Calculated properties

InAuSc [P6̄2m, hexagonal] / DFT-PBEsol / heat of formation -0.71 eV per atom
MgB2SiN4 [I-42m] / SevenNet-0 (machine-learned potential) / heat of formation -0.82 eV per atom
Mg3CdZn2Se6 [Cm] / r2SCAN+rVV10 (remark: doubtful: it includes the strain energy of another functional's geometry) / heat of formation -1.11 eV per atom
Ga₃Ni [P4₂/mnm, tetragonal] / PET-OMat-S (machine-learned potential) / heat of formation -0.19 eV per atom
CuLuO₂ [P6₃/mmc, hexagonal] / MACE-MPA-0 (machine-learned potential) / heat of formation -2.59 eV per atom
Ga₄N₂AsSb [P4̄m2, tetragonal] / hybrid DFT (HSE06) (remark: doubtful: it includes the strain energy of another functional's geometry) / heat of formation -0.02 eV per atom
Nb2VAu2 [I4/mmm] / optB88-vdW (remark: doubtful: it includes the strain energy of another functional's geometry) / heat of formation -0.14 eV per atom
Al₃InP₃As [P3m1, trigonal] / DFT-PBEsol / heat of formation -0.42 eV per atom
SnAg₅ [R32, rhombohedral] / AM05 / heat of formation -0.03 eV per atom
molybdenum triboride [R3̄m, rhombohedral] / hybrid DFT (HSE06) (remark: doubtful: it includes the strain energy of another functional's geometry) / heat of formation -0.31 eV per atom
BiSr₃O₆ [R3̄, rhombohedral] / r2SCAN+D3(BJ) (remark: doubtful: it includes the strain energy of another functional's geometry) / heat of formation -2.24 eV per atom
Pt7Ge4 [Imm2] / MACE-MPA-0 (machine-learned potential) / heat of formation -0.27 eV per atom
VMoAlGe3 [Cm] / DFT (r2SCAN) / heat of formation -0.13 eV per atom
Ca4Ir2Co2AlGa [C2] / DFT-PBEsol / heat of formation -0.32 eV per atom
tetragonal rutile tin dioxide / DFT (r2SCAN) / heat of formation -1.90 eV per atom [lab value: formation enthalpy = -580.7 kJ/mol, or -2.006 eV/atom (tetragonal, 298 K)]
Pt2RhAl3 [P4/mmm] / hybrid DFT (HSE06) (remark: doubtful: it includes the strain energy of another functional's geometry) / heat of formation -1.18 eV per atom